With SG4, we obtain for KAlSb in C2/m a reciprocal of the direction-averaged inverse hole effective mass of 0.417 mₑ.